Calculated properties

## GaInZnO<sub>4</sub> (R3m), In vacancy, ordered host, 1×10²⁰ defects per cm³ in charge state -3, excluding free-carrier scattering
HSE06 (partly with r2SCAN force constants) + T-matrix and Boltzmann transport results
remark: the same calculation in r2SCAN missed its lab check on dopants that give free carriers; the defect's scattering is probably a little low; the real, disordered material conducts heat much less well; a lower structure may have been missed; this charge state may not be the stable one
mean defect-induced phonon scattering rate at 1.5 THz: 12 ns⁻¹
mean defect-induced phonon scattering rate at 2 THz: 30 ns⁻¹

## 3C-SiC (F-43m), manganese incorporated on the silicon sublattice, charge state 0, 3 unpaired spins, defect concentration 1e20 cm⁻³
r2SCAN + T-matrix and Boltzmann transport results
remark: this method missed its lab check; leaves out scattering by the defect's spin or reorientation; rough, as its electronic state depends on the k-points; rough, as an atom is too loosely held to be harmonic; sensitive to a small gap between the defect's levels
mean defect-induced phonon scattering rate at 2 THz: 470 ns⁻¹
mean defect-induced phonon scattering rate at 3 THz: 210 ns⁻¹
mean defect-induced phonon scattering rate at 4 THz: 170 ns⁻¹
mean defect-induced phonon scattering rate at 6 THz: 280 ns⁻¹
mean defect-induced phonon scattering rate at 8 THz: 180 ns⁻¹
mean defect-induced phonon scattering rate at 12 THz: 89 ns⁻¹